We ran DFT-r2SCAN on the Na₃BSe₃(1 1 -1) surface in C2/c, no. 15 and found that its ionization energy is 4.7 eV.
When CsCl-type HfPt is calculated with r²SCAN, for the best-conducting or the mean polarisation, the energy of the lowest plasmon for the best-conducting or the mean polarisation is 2.82 eV.
We ran derived from AMSET without the carriers' screening of phonons (r²SCAN's bands fitted to HSE06's, with spin-orbit coupling), and from the phonons' Boltzmann equation (r²SCAN) on LiMoO₂ in F-43m, no. 216 and found that its peak figure of merit with electrons at 900 K for the lattice scaled from 300 K is 0.14.
We ran r²SCAN+rVV10 on SrThAs₂ in Fd-3m, no. 227 and found that its formation energy is -1.6 eV per atom.